Relaxed structures from a DFT study of Ga on As's site near the interface of HfO2 on GaAs(110)

They can include metastable forms and reference structures, such as a clean host or a free molecule. Learned potentials proposed many of the starting structures, and made any amorphous part.

A periodic cell (As95Ga97H8Hf78O156, charge -1, net moment 1 μB), relaxed in HSE06:
434
Lattice="11.3358 12.0234 0 -11.3358 12.0234 0 -0.0142 0.5917 27.5038" pbc="T T T"
As -4.286 12.143 0.013
Ga -3.117 14.295 0.12
Ga 8.212 14.296 0.114
As -10.089 12.13 0.303
As 1.244 12.13 0.305
As -4.438 16.394 0.284
As 6.897 16.398 0.284
As 1.32 4.042 0.433
Ga -8.503 14.071 0.439
Ga 2.829 14.07 0.436
As 1.322 16.065 0.433
Ga -2.638 10.381 0.487
Ga 8.693 10.374 0.478
Ga -2.841 6.173 0.628
As -4.004 8.328 0.65
Ga -8.671 10.158 0.578
Ga 2.658 10.156 0.575
Ga -2.836 18.185 0.631
As 1.285 8.082 0.72
As 7.333 8.318 0.651
As 1.292 20.105 0.718
Ga 2.624 6.028 0.799
Ga 2.629 18.051 0.799
As -1.526 2.18 2.193
Ga -5.471 12.218 2.233
Ga 5.845 12.213 2.198
As -1.529 14.199 2.203
Ga 0.014 0.23 2.405
As 4.309 10.246 2.373
As -7.026 10.254 2.38
Ga 0.014 12.253 2.409
As -7.04 14.143 2.419
As 4.297 14.145 2.416
Ga -5.676 16.195 2.418
Ga 5.657 16.202 2.415
Ga -0.044 4.1 2.455
As 4.321 6.208 2.499
Ga 5.697 8.242 2.507
Ga -5.632 8.255 2.514
Ga -0.03 16.106 2.466
As 4.327 18.244 2.497
As -1.397 6.152 2.562
As -1.391 10.26 2.573
As -1.392 18.157 2.562
As -1.38 22.273 2.553
Ga -0.092 8.213 2.71
Ga -0.093 20.217 2.7
As 7.077 12.198 4.349
Ga -2.82 14.171 4.331
Ga 8.511 14.187 4.306
As 1.446 4.171 4.399
Ga -8.478 10.237 4.406
Ga 2.863 10.248 4.404
As -9.909 12.242 4.426
As -4.289 12.206 4.416
As 1.425 12.241 4.432
Ga -8.438 14.204 4.438
Ga 2.914 14.185 4.446
As -4.262 16.168 4.426
As 1.483 16.194 4.398
As 7.075 16.18 4.422
Ga -2.872 6.169 4.514
Ga 2.859 6.19 4.487
As -4.234 8.213 4.509
As 7.103 8.198 4.5
Ga -2.845 10.246 4.548
Ga 8.494 10.223 4.508
Ga -2.87 18.172 4.512
Ga 2.87 18.222 4.485
As 1.459 20.231 4.548
As 1.474 8.211 4.552
As -1.411 2.186 6.339
As -1.382 14.24 6.337
Ga 0.017 4.187 6.396
As -7.107 10.207 6.428
As 4.249 10.214 6.431
Ga 5.684 12.2 6.373
Ga 0.048 16.208 6.386
Ga 0.018 0.193 6.455
As -1.404 6.188 6.47
As 4.281 6.186 6.486
Ga -5.657 8.222 6.503
Ga 0.016 8.205 6.528
Ga 5.667 8.21 6.481
As -1.397 10.192 6.526
Ga -5.703 12.225 6.489
Ga -0.003 12.214 6.457
As -7.104 14.223 6.463
As 4.27 14.195 6.476
Ga -5.649 16.193 6.465
Ga 5.678 16.197 6.451
As -1.401 18.203 6.466
As 4.286 18.219 6.489
Ga 0.007 20.211 6.525
As -1.391 22.228 6.488
Ga -2.826 14.182 8.346
As 1.442 4.203 8.386
Ga -8.52 10.195 8.439
Ga 2.828 10.217 8.45
Ga -4.139 12.187 8.373
As 7.112 12.187 8.366
Ga 8.512 14.201 8.356
As -4.217 16.224 8.45
As 1.465 16.218 8.386
Ga -2.838 6.172 8.467
Ga 2.87 6.194 8.499
As -4.214 8.186 8.483
As 1.45 8.182 8.514
As 7.094 8.224 8.475
Ga 8.543 10.197 8.503
As -9.929 12.206 8.491
As 1.402 12.206 8.491
Ga -8.51 14.208 8.468
Ga 2.838 14.186 8.475
As 7.087 16.188 8.456
Ga -2.837 18.229 8.462
Ga 2.872 18.213 8.501
As 1.431 20.196 8.511
Ga -2.804 10.215 8.585
As -1.359 2.206 10.335
Ga -5.76 12.147 10.27
Ga 5.672 12.188 10.343
As -1.328 14.259 10.321
Ga 0.056 4.207 10.374
Ga -5.679 8.226 10.445
Ga -5.694 16.195 10.42
Ga 0.086 16.23 10.386
Ga 5.624 16.196 10.445
As -1.404 6.178 10.458
As 4.266 6.203 10.529
Ga 5.646 8.234 10.457
As -1.286 10.127 10.536
As -7.185 10.174 10.483
As 4.197 10.219 10.474
Ga 0.014 12.215 10.55
As -7.115 14.188 10.48
As 4.237 14.175 10.489
As -1.404 18.196 10.453
As 4.262 18.231 10.534
Ga 0.048 20.161 10.535
As -1.338 22.186 10.512
Ga 0.022 24.232 10.543
Ga 0.087 8.127 10.556
As -4.062 12.176 12.119
As 7.285 12.184 12.202
Ga -2.834 14.29 12.212
As 1.522 4.174 12.339
Ga 8.495 14.305 12.25
Ga -2.952 6.222 12.358
As -4.305 16.206 12.431
As 1.543 16.201 12.35
As 7.028 16.221 12.442
Ga -2.952 18.227 12.353
As -4.309 8.239 12.458
As 7.027 8.226 12.459
Ga -2.751 10.127 12.483
Ga 8.571 10.117 12.498
Ga -8.62 10.192 12.511
Ga 2.741 10.209 12.503
As 1.481 8.1 12.594
As -9.975 12.229 12.646
As 1.369 12.231 12.648
Ga -8.433 14.155 12.584
Ga 2.911 14.15 12.591
As 1.442 20.123 12.584
Ga 2.99 6.134 12.665
Ga 2.982 18.169 12.668
Ga -5.634 12.09 13.896
Ga 5.687 12.1 13.932
As -1.322 2.343 14.205
Ga -0.01 4.505 14.157
As -1.331 14.354 14.191
Ga -0.011 16.509 14.156
As -1.666 6.248 14.411
Ga -0.15 8.2 14.421
As -7.165 10.237 14.401
As 4.168 10.233 14.416
As -1.671 18.255 14.408
Ga -0.168 20.21 14.425
Ga 5.656 8.245 14.516
Ga -5.676 8.252 14.514
As -6.966 14.07 14.542
Ga -5.627 16.176 14.522
Ga 5.698 16.184 14.532
Ga -0.205 12.233 14.626
Ga 11.123 12.233 14.626
As 4.356 14.082 14.566
As -1.537 10.197 14.685
As -1.543 22.218 14.684
As 4.315 6.173 14.768
As 4.309 18.211 14.77
H -2.369 14.411 15.293
H 8.965 14.42 15.296
O 1.148 5.05 15.449
O 1.137 17.066 15.455
O -4.845 11.697 15.583
O 6.485 11.694 15.605
H -4.728 8.481 15.739
H 6.61 8.47 15.737
O -4.314 16.148 15.968
O 7.02 16.155 15.97
O 0.404 8.023 16.322
O 0.398 20.044 16.321
O 0.081 0.741 16.515
O 0.083 12.767 16.517
Hf -6.967 11.955 16.597
Hf 4.37 11.951 16.614
Hf -3.008 5.62 16.735
Hf -3.009 17.637 16.734
Hf 1.567 6.265 16.829
Hf 1.567 18.286 16.827
O -2.675 7.902 17.216
O -2.676 19.924 17.216
O -2.275 3.824 17.313
Hf -1.1 9.078 17.325
O -2.274 15.844 17.313
Hf -1.102 21.098 17.33
O -4.801 6.308 17.439
Hf -4.111 11.613 17.373
Hf 7.227 11.617 17.39
O -4.801 18.327 17.439
O -8.6 10.78 17.475
O 2.737 10.777 17.482
O -8.256 13.24 17.456
O -5.475 13.223 17.46
O 3.081 13.237 17.47
O 5.861 13.227 17.474
Hf -0.946 2.341 17.644
O 3.238 7.503 17.633
Hf -0.945 14.359 17.641
Hf -4.412 14.894 17.628
Hf 6.924 14.899 17.63
O 3.237 19.53 17.635
O 2.894 4.931 17.714
O -2.802 13.338 17.705
O 8.535 13.341 17.707
O 2.896 16.956 17.711
O -5.968 10.527 17.753
O 5.369 10.528 17.773
O -2.366 10.663 17.818
O 8.973 10.664 17.819
O -6.242 15.813 17.863
O 5.095 15.817 17.866
Hf 4.638 5.953 18.005
Hf 4.638 17.981 18.006
O 0.248 5.563 18.068
Hf -10.035 12.218 18.056
Hf 1.299 12.215 18.061
O 0.253 17.588 18.073
O 1.081 2.48 18.207
O 1.081 14.503 18.211
Hf -8.127 15.061 18.388
Hf 3.209 15.063 18.389
Hf -7.632 9.32 18.467
Hf 3.703 9.314 18.473
O -2.614 5.963 18.739
O 0.062 10.439 18.669
O -2.612 17.984 18.739
O 0.06 22.465 18.674
Hf -3.911 7.577 18.925
Hf -3.913 19.596 18.924
O -0.515 0.955 19.132
O -0.707 7.96 19.061
O -0.519 12.977 19.133
O -0.708 19.984 19.062
O -6.057 7.765 19.228
O 5.277 7.76 19.228
O -4.088 11.797 19.485
O 7.257 11.798 19.496
Hf -0.789 5.954 19.649
Hf -2.017 11.722 19.591
Hf 9.329 11.72 19.594
O -0.917 3.477 19.68
O -4.181 15.253 19.666
O 7.156 15.254 19.667
O -0.917 15.501 19.682
Hf -0.789 17.976 19.651
O 2.152 9.094 19.863
O -3.663 9.281 19.882
O 7.669 9.279 19.878
O 2.153 21.122 19.862
O -9.396 12.72 19.983
O 1.935 12.717 19.988
O -6.994 14.18 20.047
O 4.34 14.181 20.049
O -6.425 17.264 19.986
O 4.91 17.267 19.988
O 2.251 3.763 20.055
O 2.251 15.788 20.054
O -7.122 10.37 20.209
O 4.21 10.367 20.215
Hf 0.72 2.426 20.435
Hf 0.159 9.181 20.37
Hf 0.719 14.45 20.435
Hf 0.161 21.203 20.372
Hf -5.056 10.491 20.651
Hf 6.279 10.488 20.652
O -4.088 6.826 20.825
O -4.089 18.849 20.826
Hf -2.558 3.406 20.932
Hf -2.559 15.43 20.931
O -2.403 13.288 20.975
O 8.939 13.289 20.976
Hf -5.809 15.491 20.973
Hf 5.526 15.492 20.973
O 0.667 6.384 21.054
O -1.219 10.618 21.078
O 0.667 18.409 21.055
O -1.216 22.639 21.082
O -1.936 5.298 21.23
Hf -7.843 12.628 21.245
Hf 3.491 12.627 21.246
O -1.936 17.322 21.232
Hf 5.259 6.814 21.252
Hf 5.259 18.841 21.25
O 3.288 7.076 21.451
O 3.288 19.101 21.451
Hf 2.266 5.17 21.569
O -5.915 12.113 21.616
O 5.421 12.112 21.616
Hf 2.267 17.194 21.569
O -1.281 8.06 21.681
Hf -8.216 9.173 21.738
Hf 3.119 9.172 21.741
O -1.281 20.084 21.683
O -6.053 8.838 21.881
O 5.283 8.835 21.882
O 0.163 1.295 22.084
O 0.899 3.699 22.118
O 0.16 13.32 22.084
O 0.901 15.723 22.118
O -4.12 16.361 22.12
O 7.216 16.361 22.12
O 1.138 8.927 22.226
O 1.14 20.95 22.227
O -3.808 10.859 22.343
O 7.525 10.854 22.344
O -7.231 16.303 22.252
O 4.104 16.302 22.252
Hf -3.168 6.266 22.582
O -8.281 11.069 22.558
O 3.054 11.069 22.561
O -8.444 13.896 22.593
O 2.891 13.895 22.595
Hf -3.168 18.289 22.584
Hf -2.141 9.585 22.739
O -5.41 14.345 22.716
O 5.926 14.345 22.715
Hf -2.141 21.608 22.742
O -2.021 2.996 22.856
Hf -1.668 12.929 22.867
Hf 9.669 12.93 22.868
O -2.022 15.019 22.855
Hf 0.195 7.256 23.062
Hf 0.196 19.279 23.062
O -5.464 6.516 23.175
O -5.464 18.539 23.176
O -3.595 8.275 23.332
O -3.595 20.297 23.335
O 1.777 5.904 23.384
Hf -5.08 12.279 23.408
Hf 6.256 12.277 23.407
O 1.778 17.927 23.385
O -1.355 6.068 23.621
O -1.354 18.091 23.622
Hf 0.953 2.415 23.744
Hf 0.952 14.439 23.745
O -1.309 11.152 23.796
O -1.309 23.175 23.797
Hf -5.535 8.653 23.912
Hf 5.801 8.652 23.912
O 3.527 8.849 23.949
O -7.808 8.852 23.95
O -3.426 13.166 24.044
O 7.909 13.166 24.042
Hf -7.113 15.065 23.969
Hf 4.222 15.065 23.969
Hf -3.738 15.21 24.016
Hf 7.597 15.21 24.014
O -1.084 8.609 24.18
O -1.083 20.632 24.181
O -5.797 10.608 24.303
O 5.537 10.607 24.303
O -3.529 5.326 24.48
O -6.748 12.976 24.486
O 4.589 12.976 24.487
O -3.528 17.349 24.48
O -0.617 1.45 24.61
Hf -7.92 11.375 24.554
Hf 3.414 11.377 24.555
O -0.618 13.474 24.61
O -9.617 12.435 24.666
O 1.718 12.436 24.667
O 2.42 3.225 24.835
O 4.005 5.043 24.794
O 2.421 15.247 24.836
O 4.005 17.066 24.793
O 0.179 4.238 24.896
O 0.18 16.26 24.896
O -5.417 15.563 25.015
O 5.919 15.563 25.015
O 0.876 7.287 25.166
Hf -5.521 17.707 25.198
Hf 5.814 17.708 25.197
O 0.878 19.309 25.167
Hf 2.027 5.256 25.29
O 0.951 9.878 25.335
Hf 2.028 17.279 25.29
O 0.953 21.9 25.336
Hf -1.523 5.098 25.378
Hf -0.033 11.675 25.401
Hf -1.523 17.12 25.379
Hf -0.031 23.697 25.401
O -5.645 7.624 25.557
O 5.69 7.623 25.558
Hf 2.54 8.544 25.676
Hf 2.542 20.567 25.677
O -2.523 3.383 25.786
O -2.522 15.406 25.786
Hf -0.609 8.581 26.086
Hf -0.607 20.602 26.087
O -7.924 10.319 26.312
O 3.41 10.319 26.311
O 3.103 6.775 26.42
O 3.105 18.797 26.419
O -1.604 6.792 26.566
O -1.328 10.436 26.599
O -1.602 18.813 26.567
O -1.329 22.457 26.597
H -7.46 14.643 26.783
H 3.879 14.638 26.786
H -4.922 8.881 26.961
H 6.42 8.86 26.959
As 7.035 12.732 27.5

A periodic cell (As95Ga97H8Hf78O156, charge -2), relaxed in HSE06:
434
Lattice="11.3358 12.0234 0 -11.3358 12.0234 0 -0.0142 0.5917 27.5038" pbc="T T T"
As 7.05 12.14 -0.003
Ga -3.11 14.286 0.111
Ga 8.215 14.296 0.119
As -10.094 12.128 0.304
As 1.251 12.128 0.3
As -4.438 16.386 0.28
As 6.899 16.398 0.284
As 1.312 4.044 0.428
Ga -8.508 14.073 0.44
Ga 2.835 14.07 0.433
As 1.327 16.065 0.429
Ga -2.638 10.384 0.474
Ga 8.691 10.373 0.482
Ga -2.84 6.176 0.628
As -4.004 8.331 0.647
Ga -8.676 10.153 0.581
Ga 2.664 10.155 0.574
Ga -2.84 18.179 0.63
As 1.293 8.079 0.714
As 7.333 8.315 0.652
As 1.286 20.1 0.717
Ga 2.627 6.024 0.798
Ga 2.632 18.05 0.799
As -1.527 2.179 2.195
Ga -5.465 12.211 2.158
Ga 5.847 12.212 2.201
As -1.525 14.198 2.191
Ga 0.014 0.227 2.41
As 4.312 10.243 2.374
As -7.029 10.254 2.371
Ga 0.016 12.251 2.402
As -7.042 14.133 2.412
As 4.299 14.144 2.415
Ga -5.674 16.183 2.419
Ga 5.657 16.203 2.417
Ga -0.044 4.1 2.459
As 4.324 6.199 2.497
Ga 5.697 8.236 2.51
Ga -5.633 8.257 2.514
Ga -0.03 16.103 2.461
As 4.326 18.244 2.499
As -1.398 6.151 2.561
As -1.385 10.255 2.554
As -1.398 18.151 2.562
As -1.382 22.27 2.555
Ga -0.088 8.21 2.702
Ga -0.101 20.209 2.701
As -4.291 12.198 4.308
Ga -2.822 14.158 4.32
Ga 8.511 14.187 4.311
As 1.448 4.163 4.398
Ga -8.48 10.229 4.411
Ga 2.861 10.245 4.404
As -9.907 12.24 4.425
As 1.424 12.239 4.428
As 7.077 12.196 4.352
Ga 2.91 14.183 4.444
As -4.264 16.158 4.429
As 1.475 16.189 4.397
As 7.075 16.18 4.423
Ga -2.873 6.173 4.517
Ga 2.862 6.182 4.486
As -4.236 8.215 4.509
As 1.481 8.203 4.542
As 7.102 8.193 4.503
Ga 8.493 10.219 4.514
Ga -2.843 10.251 4.527
Ga -8.426 14.199 4.452
Ga -2.873 18.163 4.518
Ga 2.862 18.217 4.488
As 1.451 20.225 4.543
As -1.408 2.184 6.341
As -1.407 14.229 6.346
Ga 0.022 4.186 6.4
As -7.101 10.223 6.411
As 4.246 10.21 6.432
Ga -5.594 12.192 6.418
Ga 5.68 12.198 6.374
Ga 0.031 16.19 6.384
Ga 0.026 0.191 6.46
As -1.404 6.186 6.472
As 4.28 6.175 6.487
Ga -5.67 8.23 6.503
Ga 0.018 8.204 6.514
Ga 5.661 8.202 6.485
As -1.389 10.182 6.503
Ga -0.015 12.213 6.45
As -7.076 14.177 6.457
As 4.265 14.193 6.476
Ga -5.659 16.168 6.472
Ga 5.672 16.197 6.452
As -1.404 18.199 6.473
As 4.28 18.217 6.488
Ga 0.01 20.207 6.533
As -1.389 22.225 6.492
As 1.455 4.188 8.385
Ga 2.817 10.217 8.449
Ga -4.224 12.179 8.351
As 7.111 12.187 8.366
Ga -2.871 14.135 8.367
Ga 8.51 14.203 8.356
As 1.454 16.217 8.386
Ga -2.852 6.186 8.464
Ga 2.864 6.193 8.502
As -4.222 8.201 8.479
As 1.442 8.182 8.511
As 7.091 8.222 8.477
Ga -8.483 10.209 8.453
Ga 8.54 10.195 8.505
Ga -2.833 10.261 8.528
As -9.919 12.207 8.493
As 1.391 12.206 8.489
Ga -8.472 14.195 8.479
Ga 2.828 14.185 8.475
As -4.227 16.213 8.458
As 7.085 16.19 8.455
Ga -2.851 18.216 8.465
Ga 2.865 18.213 8.504
As 1.444 20.21 8.514
Ga -5.652 12.193 10.248
As -1.358 2.207 10.334
Ga 5.667 12.191 10.341
As -1.346 14.255 10.334
Ga 0.058 4.212 10.369
Ga -5.694 8.261 10.442
Ga -5.713 16.182 10.428
Ga 0.072 16.22 10.388
Ga 5.619 16.205 10.443
As -1.408 6.182 10.452
As 4.262 6.204 10.533
Ga 0.066 8.146 10.55
Ga 5.639 8.234 10.459
As -1.319 10.138 10.517
As -7.161 10.231 10.505
As 4.193 10.221 10.473
Ga -0.005 12.213 10.549
As -7.118 14.176 10.52
As 4.233 14.18 10.487
As -1.408 18.196 10.453
As 4.263 18.244 10.534
Ga 0.05 20.158 10.532
As -1.336 22.187 10.513
Ga 0.029 24.234 10.543
As -4.068 12.185 12.206
As 7.284 12.186 12.2
Ga -2.837 14.282 12.242
Ga 8.495 14.308 12.246
As 1.5 4.181 12.35
As 1.542 16.205 12.348
Ga -2.959 6.232 12.353
As -4.308 16.204 12.436
As 7.028 16.224 12.44
Ga -2.957 18.224 12.354
As -4.313 8.249 12.455
As 7.024 8.226 12.461
Ga -2.76 10.145 12.486
Ga 8.569 10.116 12.496
Ga -8.614 10.19 12.496
Ga 2.736 10.211 12.501
As 1.472 8.105 12.587
As 1.366 12.232 12.643
Ga -8.442 14.171 12.588
Ga 2.905 14.153 12.589
As 1.437 20.126 12.587
Ga 2.976 6.136 12.662
As -9.973 12.231 12.651
Ga 2.98 18.174 12.667
Ga -5.651 12.103 13.928
Ga 5.685 12.101 13.929
As -1.331 2.341 14.211
Ga -0.031 4.513 14.16
As -1.314 14.362 14.213
Ga -0.005 16.514 14.159
As -1.679 6.261 14.413
Ga -0.149 8.205 14.423
As -7.186 10.238 14.415
As 4.165 10.236 14.414
As -1.673 18.255 14.412
Ga -0.171 20.211 14.423
Ga 5.649 8.243 14.515
Ga -5.678 8.267 14.513
Ga -5.636 16.171 14.522
Ga 5.697 16.188 14.528
Ga -0.199 12.23 14.623
Ga 11.126 12.232 14.619
As -6.995 14.082 14.572
As 4.355 14.084 14.565
As -1.532 10.197 14.694
As -1.547 22.219 14.687
As 4.305 6.173 14.77
As 4.313 18.217 14.773
H -2.347 14.411 15.32
H 8.944 14.409 15.291
O 1.13 5.043 15.458
O 1.148 17.079 15.451
O -4.884 11.68 15.626
O 6.483 11.696 15.604
H -4.734 8.488 15.746
H 6.601 8.47 15.739
O -4.317 16.149 15.974
O 7.021 16.155 15.97
O 0.406 8.018 16.327
O 0.399 20.047 16.324
O 0.082 0.738 16.517
O 0.088 12.761 16.522
Hf -6.965 11.945 16.608
Hf 4.372 11.953 16.61
Hf -3.008 5.618 16.732
Hf -3.011 17.633 16.732
Hf 1.568 6.263 16.826
Hf 1.569 18.293 16.826
O -2.676 7.908 17.22
O -2.678 19.929 17.218
O -2.271 3.825 17.311
Hf -1.1 9.081 17.321
O -2.274 15.844 17.318
Hf -1.102 21.099 17.328
O -4.799 6.309 17.441
Hf -4.116 11.613 17.399
Hf 7.228 11.618 17.388
O -4.8 18.329 17.441
O -8.605 10.773 17.486
O 2.739 10.777 17.482
O -8.253 13.231 17.476
O -5.474 13.227 17.483
O 3.084 13.237 17.471
O 5.862 13.228 17.474
Hf -0.944 2.337 17.636
O 3.24 7.504 17.636
Hf -0.943 14.357 17.631
Hf -4.41 14.895 17.632
Hf 6.926 14.899 17.628
O 3.237 19.53 17.639
O 2.897 4.928 17.71
O -2.798 13.336 17.712
O 8.535 13.342 17.704
O 2.896 16.957 17.712
O -5.97 10.527 17.793
O 5.371 10.529 17.772
O -2.366 10.663 17.828
O 8.974 10.666 17.82
O -6.239 15.816 17.872
O 5.096 15.817 17.865
Hf 4.638 5.954 18.003
Hf 4.638 17.982 18.001
O 0.258 5.564 18.079
Hf -10.035 12.216 18.06
Hf 1.304 12.216 18.061
O 0.255 17.588 18.07
O 1.082 2.479 18.208
O 1.083 14.507 18.209
Hf -8.124 15.059 18.386
Hf 3.21 15.064 18.387
Hf -7.635 9.317 18.478
Hf 3.705 9.315 18.471
O -2.611 5.963 18.738
O 0.063 10.444 18.673
O -2.612 17.985 18.737
O 0.056 22.464 18.679
Hf -3.91 7.576 18.923
Hf -3.91 19.597 18.922
O -0.517 0.956 19.131
O -0.705 7.962 19.062
O -0.513 12.984 19.133
O -0.709 19.982 19.062
O -6.058 7.762 19.231
O 5.279 7.763 19.229
O -4.08 11.801 19.503
O 7.258 11.799 19.494
Hf -0.788 5.958 19.65
Hf -2.007 11.726 19.593
Hf 9.33 11.719 19.594
Hf -0.788 17.973 19.647
O -0.916 3.477 19.68
O -4.179 15.254 19.67
O 7.158 15.256 19.666
O -0.913 15.509 19.684
O 2.153 9.096 19.863
O -3.67 9.279 19.884
O 7.672 9.279 19.879
O 2.149 21.116 19.869
O -9.402 12.716 19.989
O 1.939 12.72 19.989
O 4.342 14.182 20.049
O -6.426 17.266 19.989
O 4.911 17.265 19.987
O 2.254 3.762 20.053
O -6.995 14.177 20.052
O 2.254 15.789 20.055
O -7.133 10.371 20.224
O 4.212 10.368 20.214
Hf 0.72 2.427 20.432
Hf 0.161 9.182 20.369
Hf 0.72 14.453 20.432
Hf 0.158 21.2 20.374
Hf 6.28 10.489 20.65
Hf -5.061 10.489 20.653
O -4.087 6.824 20.825
O -4.087 18.849 20.825
Hf -2.556 3.406 20.931
Hf -2.556 15.432 20.931
O -2.395 13.292 20.976
O 8.938 13.288 20.976
Hf -5.81 15.49 20.974
Hf 5.528 15.493 20.972
O 0.669 6.385 21.056
O -1.217 10.618 21.08
O 0.667 18.409 21.054
O -1.216 22.641 21.085
O -1.934 5.298 21.232
Hf 5.26 6.817 21.249
Hf -7.845 12.624 21.247
Hf 3.494 12.629 21.246
O -1.937 17.325 21.231
Hf 5.261 18.84 21.249
O 3.289 7.077 21.451
O 3.29 19.099 21.452
Hf 2.269 5.17 21.567
O -5.917 12.111 21.623
O 5.422 12.112 21.615
Hf 2.269 17.196 21.568
O -1.281 8.06 21.681
Hf -8.218 9.172 21.746
Hf 3.121 9.173 21.739
O -1.282 20.084 21.685
O -6.053 8.836 21.883
O 5.284 8.837 21.881
O 0.162 1.296 22.083
O 0.901 3.699 22.115
O 0.166 13.321 22.082
O 0.903 15.725 22.117
O -4.119 16.361 22.121
O 7.218 16.36 22.121
O 1.14 8.927 22.226
O 1.137 20.949 22.231
O -3.813 10.852 22.348
O 7.527 10.856 22.343
O -7.232 16.3 22.252
O 4.107 16.303 22.252
Hf -3.167 6.266 22.583
O -8.286 11.068 22.566
O 3.055 11.069 22.559
O -8.445 13.893 22.596
O 2.894 13.898 22.595
Hf -3.169 18.29 22.583
Hf -2.14 9.585 22.74
O -5.411 14.344 22.715
O 5.927 14.345 22.715
Hf -2.141 21.608 22.744
O -2.019 2.995 22.855
Hf -1.663 12.931 22.866
Hf 9.67 12.927 22.867
O -2.017 15.023 22.854
Hf 0.198 7.255 23.06
Hf 0.196 19.278 23.064
O -5.461 6.515 23.175
O -5.464 18.54 23.174
O -3.593 8.273 23.335
O -3.596 20.298 23.335
O 1.779 5.902 23.383
Hf -5.079 12.277 23.412
Hf 6.257 12.277 23.406
O 1.78 17.928 23.384
O -1.353 6.069 23.622
O -1.354 18.09 23.62
Hf 0.952 2.415 23.743
Hf 0.955 14.44 23.743
O -1.307 11.153 23.793
O -1.311 23.175 23.8
Hf -5.533 8.652 23.913
Hf 5.8 8.651 23.912
O -7.808 8.846 23.95
O 3.529 8.85 23.948
O -3.422 13.168 24.034
O 7.911 13.166 24.042
Hf -7.112 15.064 23.97
Hf 4.225 15.065 23.969
Hf -3.735 15.211 24.013
Hf 7.6 15.209 24.015
O -1.08 8.61 24.178
O -1.084 20.63 24.182
O -5.801 10.606 24.304
O 5.54 10.607 24.301
O -3.526 5.325 24.48
O -6.748 12.977 24.488
O 4.59 12.975 24.485
O -3.529 17.352 24.48
O -0.617 1.449 24.609
Hf -7.922 11.377 24.558
Hf 3.416 11.374 24.554
O -0.613 13.473 24.608
O -9.618 12.436 24.669
O 1.722 12.437 24.663
O 2.42 3.225 24.832
O 4.007 5.04 24.794
O 2.423 15.248 24.836
O 4.008 17.065 24.794
O 0.179 4.236 24.892
O 0.183 16.261 24.894
O -5.414 15.563 25.012
O 5.922 15.562 25.015
O 0.881 7.286 25.163
Hf -5.519 17.705 25.201
Hf 5.817 17.707 25.199
O 0.877 19.308 25.166
Hf 2.029 5.255 25.29
O 0.959 9.878 25.329
Hf 2.031 17.28 25.291
O 0.95 21.9 25.335
Hf -1.521 5.098 25.38
Hf -0.027 11.673 25.398
Hf -1.52 17.121 25.377
Hf -0.032 23.698 25.405
O -5.642 7.622 25.557
O 5.689 7.622 25.557
Hf 2.544 8.542 25.677
Hf 2.539 20.567 25.677
O -2.521 3.383 25.786
O -2.516 15.407 25.776
Hf -0.604 8.579 26.084
Hf -0.609 20.601 26.089
O -7.927 10.318 26.311
O 3.417 10.317 26.31
O 3.106 6.771 26.416
O 3.107 18.799 26.416
O -1.602 6.794 26.564
O -1.32 10.433 26.591
O -1.602 18.813 26.566
O -1.331 22.456 26.598
H -7.472 14.642 26.776
H 3.885 14.641 26.782
H -4.921 8.88 26.958
H 6.418 8.861 26.961
As -4.291 12.729 27.445
